thermal ALD of ScSi on Sc/Si-terminated ScSi(010) (axes c < a < b) from Sc(acac)3, then SiH4, doses: 10 Pa for 2 s then 100 Pa for 10 s, with 5 s purges, acac: acetylacetonate by a mean-field microkinetic model on rev-vdW-DF2 (worse than guessing on published processes) (remark: this model missed its lab check; the model has no silicide that is richer in Si; the precursor already loosens a ligand as it lands; the model has no sink for the precursor's carbon, so any that stays limits growth; no growth of ScSi, with solid SiC favoured; that may be false, as this functional puts deposition too far uphill) => net Sc GPC at 100 °C 0.00 atoms/nm², net Sc GPC at 200 °C 0.00 atoms/nm², net Sc GPC at 300 °C 0.00 atoms/nm², net Sc GPC at 400 °C 0.00 atoms/nm²